Calculated properties

| Compound | Symmetry | Case | Theory | Remark | Result |
|---|---|---|---|---|---|
| PdTeO4 | C2/c | - | DFT-PBEsol | doubtful | lattice constant b 7.078 Å |
| AlB2-type MnB₂ | - | [11̄00] axis strained by +1.5%, remaining dimensions unchanged | PBEsol+DMFT | - | largest lasting moment of a d shell in the paramagnet 1.843 μB; largest instantaneous moment of a d shell 2.520 μB |